{"formula": "amorphous Si40O70 cell representing SiOₓ at x = 1.75", "case": "reaction Si-Si + HBr → Si-Br + H-Si of one molecule with one Si-Si bond, at one 2.32 Å bond picked for a low transition state, with the attacked Si bonded to 3 O and 1 Si, and the leaving Si to 3 O and 1 Si at angles of 104°, 114° and 115° to the bond, in the product", "xc": "r2SCAN+rVV10", "remark": "the glass is a bond-switching model; other bonds change too", "distance d between the Si at the site of attack and the leaving Si [Å]": 3.10, "separation between the Si under attack and the incoming molecule's Br [Å]": 2.41, "d(Br_molecule–H_transferred) [Å]": 2.53, "d(Si_leaving–H_transferred) [Å]": 1.48}